Calculated properties

Formula  Symmetry  System  Theory  Remark  Result
Ba$_{2}$IrGe (barium iridium germanide)  Cm, no. 8  -  r²SCAN+rVV10  -  Ba 5d contribution to N(E$_{F}$) in states per eV per Ba atom 0.68; Ir 5d contribution to N(E$_{F}$) in states per eV per Ir atom 0.82; Ge 4s contribution to N(E$_{F}$) in states per eV per Ge atom 0.060; Ge 4p contribution to N(E$_{F}$) in states per eV per Ge atom 0.55
PuNCl  R$\bar{3}$m, no. 166  -  r²SCAN+rVV10  -  energy of cohesion 5.24 eV atom⁻¹; ρ$_{calc}$ 8.24 g cm⁻³
Gd$_{0.125}$Y$_{0.875}$NbO$_{4}$  C2/c, no. 15  random mixed crystal  r2SCAN  -  net spin magnetic moment per atom 0.00 μB/atom
V$_{2}$CSb  P6$_{3}$/mmc, no. 194  -  r²SCAN + spin-orbit coupling  -  MCA constant 0.28 MJ/m³; magnetocrystalline anisotropy energy 0.048 meV per magnetic atom
amorphous Si$_{0.11}$Sb$_{0.08}$Se$_{0.81}$  -  -  a learned potential  the network and its density may be an artifact of the potential  mean coordination number 2.310
Fr$_{5}$IrO$_{6}$ (francium iridium oxide)  C2/m, no. 12  -  r2SCAN  -  V$_{zz}$(Ir) -9.09 ×10²¹ V/m²; Ir quadrupolar asymmetry parameter η$_{Q}$ 0.67; size of the Ir NMR quadrupolar coupling C$_{Q}$ 179 MHz; highest-frequency Ir NQR line 96.2 MHz
intermetallic FePt$_{5}$  P$\bar{6}$2m, no. 189  -  r²SCAN + spin-orbit coupling  -  MCA constant -4.57 MJ/m³
RhIr2Te6  C2/m  -  r2SCAN  -  V$_{zz}$(Ir) -10.4 ×10²¹ V/m²; Ir quadrupolar asymmetry parameter η$_{Q}$ 0.67; size of the Ir NMR quadrupolar coupling C$_{Q}$ 205 MHz; highest-frequency Ir NQR line 110 MHz
intermetallic Y$_{5}$IrAu$_{2}$  Pbam, no. 55  -  r2SCAN  -  V$_{zz}$(Ir) 45.6 ×10²¹ V/m²; Ir quadrupolar asymmetry parameter η$_{Q}$ 0.50; size of the Ir NMR quadrupolar coupling C$_{Q}$ 901 MHz; highest-frequency Ir NQR line 469 MHz; V$_{zz}$(Au) -26.9 ×10²¹ V/m²; Au quadrupolar asymmetry parameter η$_{Q}$ 0.46
intermetallic TiV$_{2}$Ru$_{3}$  P4/mmm, no. 123  -  r2SCAN  -  magnetic polarization J 0.20 T; electron spin polarisation at ε$_{F}$ 55 %
LiHgPd2F8  C2/m  -  r²SCAN shifted to the HSE06 gap  -  absorption coefficient at 589 nm from direct transitions 13 per μm
amorphous Ge$_{0.41}$As$_{0.21}$Te$_{0.22}$Se$_{0.16}$  -  -  r²SCAN with HSE06's shift  a learned potential made the glass; this method failed a lab check: Tauc gap, between like materials  computed E$_{g}$ (Tauc) 0.631 eV
Mg$_{3}$IrGa$_{3}$Ge$_{2}$ (magnesium iridium gallium germanide)  P$\bar{6}$2m, no. 189  -  r2SCAN  -  V$_{zz}$(Ir) 12.4 ×10²¹ V/m²; Ir quadrupolar asymmetry parameter η$_{Q}$ 0.00
intermetallic Zr$_{6}$MnAl$_{2}$  P$\bar{6}$2m, no. 189  -  r²SCAN + spin-orbit coupling  -  Mn orbital moment for magnetization along the c axis 0.002 μB; orbital contribution to the Mn magnetic moment with spins oriented along the a axis -0.003 μB
LaIrSb2  Cmmm  -  r²SCAN+rVV10  -  V$_{zz}$(La) 3.12 ×10²¹ V/m²; La quadrupolar asymmetry parameter η$_{Q}$ 0.32; size of the La NMR quadrupolar coupling C$_{Q}$ 15.6 MHz; highest-frequency La NQR line 3.30 MHz; V$_{zz}$(Ir) 37.2 ×10²¹ V/m²; Ir quadrupolar asymmetry parameter η$_{Q}$ 0.40
amorphous Ta2O5  -  interstitial Co, mean over sites  HSE06  this method missed its lab check; a learned potential made the glass  vertical (Franck–Condon) +3 → +2 transition level above the VBM 2.51 eV; unrelaxed charge transition level, energy below E$_{CBM}$, +3 → +2 in the +3 geometry 2.37 eV; vertical (Franck–Condon) +1 → +2 transition level above the VBM 2.61 eV; unrelaxed charge transition level, energy below E$_{CBM}$, +1 → +2 in the +1 geometry 2.27 eV
ZrCrP (zirconium chromium phosphide)  P4/nmm, no. 129  -  r2SCAN  -  Néel transition temperature 1110 K; mean-field ordering temperature 2130 K; Weiss temperature θ$_{W}$ -1170 K; total magnon bandwidth W$_{mag}$ 536 meV; largest spin-wave velocity 120 km s⁻¹
Ag$_{2}$In$_{2}$Te$_{3}$S  C2, no. 5  substitutional Mn on the In site, growth conditions giving the lowest defect formation energy  r²SCAN+rVV10 with HSE06 band edges  -  energy of formation for net charge 0 with the electron chemical potential at the VBM 1.19 eV; energy of formation for net charge -1 with the electron chemical potential at the VBM 1.37 eV
BaYCuTe$_{2}$Se  Cmcm, no. 63  substitutional Zr on the Y site  HSE06  further charges may be stable  E(+/0) - E$_{VBM}$ 0.94 eV; E$_{CBM}$ - E(+/0) 0.33 eV
Zr2Mo3Co  R-3m  -  r²SCAN + spin-orbit coupling  -  MCA constant 0.19 MJ/m³
Sr2ZnIrO6  P-1  193Ir Mössbauer spectrum  r2SCAN  -  quadrupolar splitting for Ir 0.30 mm/s; V$_{zz}$(Ir) 1.96 ×10²¹ V/m²; Ir quadrupolar asymmetry parameter η$_{Q}$ 0.07
Ag$_{4}$P$_{2}$S$_{7}$  C2/c, no. 15  n-type conduction  r²SCAN + spin-orbit coupling  -  Seebeck coefficient α for a doping density of 1e+21/cm³ at 600 K -75 uV/K
BaAg2TiO4  I222  -  r2SCAN  -  vib. free energy (298 K) -2 meV/atom
Mn4Au2CN  P-3m1  -  r2SCAN  -  N quadrupolar asymmetry parameter η$_{Q}$ 0.41